Calculated properties

Crystal & Symmetry & System & Theory & Remark & Result \\
\hline
PtSe & R3m & - & DFT (LDA) & doubtful: it includes the strain energy of another functional's geometry & formation energy -0.1 eV per atom \\
V$_{2}$MoTe$_{6}$ & C2/m, no. 12 & -2.25% uniaxial strain along [010] & HSE06+D3(BJ) & - & density of states within about 0.2 eV of the Fermi level 0.261 states/eV per atom; energy relative to the unstrained cell 4.942 meV/atom; uniaxial stress, positive in tension -3.005 GPa \\